1. a-InGaZnO4 with 6.9 surface OH sites per nm², band of the rock of CH3 bonded to C (mixed with the rock of CH2 bonded to C and O; the highest in wavenumber of 3 such; 3 modes per cell) at the reacting site after the step O-H* + Si(OEt)4 → O-Si(OEt)3* + EtOH, cell area 1.2 nm²: PBEsol (remark: such values missed their lab check in r2SCAN+rVV10; one small patch, and a learned potential made the glass; the product may have lower forms) intensity-weighted centroid of the harmonic frequencies 1138 cm⁻¹
2. wurtzite GaN, boron-beryllium pair (BGa–BeGa), charge 0, Cs symmetry, local vibrational mode: the highest of 11, shared by the defect's Be and B: PBEsol at r2SCAN's lattice harm. freq. 796 cm⁻¹
3. Al(111) (clean), band of the Al-C stretch of C bonded to Al and O (one mode per cell) at the reacting site after the step Mo(CO)6 → Mo(CO)5* + CO*, cell area 1.1 nm²: rev-vdW-DF2 (remark: such values missed their lab check in r2SCAN+rVV10; the product may have lower forms) harm. freq. 377 cm⁻¹
4. hydroxylated α-cristobalite SiO2(101) (single silanols, 4.9 OH/nm²), band of the bend of OH bonded to Si (mixed with the Si-O stretch of OH bonded to Si; motion of the slab's own bonds; 2 modes per cell) at the reacting site before the step O-H* + HfCp2Me2 → O-Hf(C5H5)2Me* + CH4, cell area 1.6 nm²: r2SCAN+rVV10 (remark: such values missed their lab check in r2SCAN+rVV10) intensity-weighted centroid of the harmonic frequencies 982 cm⁻¹
5. Ru(0001) with hcp-site O at one-quarter-monolayer coverage in a (2×2) arrangement, band of the Al-C stretch of CH3 bonded to Al and Ru (mixed with the Al-O stretch of O bonded to Al and three Ru; the higher in wavenumber of 2 such; one mode per cell) at the reacting site after the step AlMe3 → AlMe2* + Me*, cell area 1.0 nm²: rev-vdW-DF2 (remark: such values missed their lab check in r2SCAN+rVV10; the product may have lower forms) harm. freq. 562 cm⁻¹
6. amorphous Si3N4 with 4.3 NH2 and 4.3 NH per nm², band of the symmetric N-H stretch of hydrogen-bonded NH2 bonded to Si (mixed with the antisymmetric N-H stretch of weakly hydrogen-bonded NH2 bonded to Si; one mode per cell) at the reacting site before the step N-H* + HfCl4 → N-HfCl3* + HCl, 1.2 nm² cell: r2SCAN+rVV10 (remark: such values missed their lab check in r2SCAN+rVV10; one small patch, and a learned potential made the glass) harm. freq. 3519 cm⁻¹
7. HfO2 (Pca2_1, No. 29), vacancy-hydrogen pair (Vac_{O}–H_{i}), charge -3, at a 3-fold site of O, C1 symmetry, local vibrational mode: the 3rd highest of 3: r²SCAN (remark: the structure may be metastable in r2SCAN) harm. freq. 856 cm⁻¹
8. (2×1)-reconstructed Si(001) with all other surface sites left bare, band of the Si-Br stretch of Br bonded to Si (mixed with the motion of the slab's own bonds; one mode per cell) at the reacting site before the step Br* + H* → HBr(g) (at the two atoms of one dimer (Si-Br and Si-H)), cell area 2.4 nm²: r2SCAN+rVV10 harm. freq. 435 cm⁻¹
9. AlN(10-10) fully covered with Al–NH2 and N–H groups (one adsorbate per top-layer Al or N), gain peak (mostly the antisymmetric C-H stretch of CH3 bonded to N; the 2nd highest in wavenumber of 3 such) in the infrared difference spectrum (after less before, reacting groups only, field normal to the surface, 20 cm-1 line width) of the step N-H* + Hf(NMe2)4 → N-Hf(NMe2)3* + HNMe2, cell area 0.9 nm²: r2SCAN+rVV10 (remark: noisy force constants; the product may have lower forms) harm. freq. 3015 cm⁻¹
10. sapphire (Al2O3), carbon-yttrium pair (CAl–YAl), charge +2, C1 symmetry, local vibrational mode: the 2nd highest of 3: RPBE at r2SCAN's lattice (remark: its lab check passed, but had no case like this) harm. freq. 1379 cm⁻¹
11. 4H-SiC (P6_3mc, No. 186), silicon-nitrogen pair (Si_{C}–N_{i}), 4H polytype, charge +1, C1 symmetry, local vibrational mode: the 3rd highest of 5, in a phonon gap: HSE06 at r2SCAN's lattice (remark: its lab check passed, but had no case like this) harm. freq. 700 cm⁻¹
12. C-type Y2O3, aluminum substitutional on yttrium (AlY), charge 0, C2 symmetry, local vibrational mode: the only one found about its light atoms, mostly of atoms other than the defect's Al: RPBE at r2SCAN's lattice (remark: its lab check passed, but had no case like this; may lie within the host's longitudinal optical band) harm. freq. 621 cm⁻¹
13. β-Ga2O3 (C2/m), Ge on Ga's site next to N on O's site, charge 0, at a 4-fold site of Ga and a 4-fold site of O, Cs symmetry, local vibrational mode: the only one, mainly a stretch of Ge-N: r²SCAN (remark: its lab check passed, but had no case like this) harm. freq. 870 cm⁻¹, localised-mode wavenumber in the harmonic approximation for ¹⁵N rather than ¹⁴N on the defect's N site 848 cm⁻¹
14. diamond-cubic Ge (Fd-3m, No. 227), nitrogen-tin pair (NGe–SnGe), at the measured lattice, charge 0, C3v symmetry, local vibrational mode: the 2nd highest of 2, 2-fold degenerate: RPBE harmonic wavenumber for a supercell of 64 lattice sites with single-k-point sampling 374 cm⁻¹
15. anatase TiO2(001) with a terminal OH density of 4.7 nm⁻², band of the O-H stretch of hydrogen-bonded OH bonded to Ti (the higher in wavenumber of 2 such; one mode per cell), cell area 1.3 nm²: PBEsol (remark: such values missed their lab check in r2SCAN+rVV10; the real surface's full reconstruction is left out) harm. freq. 2707 cm⁻¹
16. Ir(111) (clean), gain peak (mostly the symmetric C-H stretch of CH3 bonded to Pt) in the infrared difference spectrum (after less before, reacting groups only, field normal to the surface, 20 cm-1 line width) of the step Pt(MeCp)Me3 → Pt(MeCp)Me2* + Me*, cell area 1.0 nm²: r2SCAN+rVV10 (remark: such values missed their lab check in r2SCAN+rVV10; other bonds also changed, which the equation doesn't show; the product may have lower forms) harm. freq. 2994 cm⁻¹
17. tungstenite (WS2) (P6_3/mmc, No. 194), carbon-vacancy pair (CS–VW), 2H polytype, at the measured lattice, charge -2, C1 symmetry, local vibrational mode: the 2nd highest of 4: PBEsol harm. freq. 736 cm⁻¹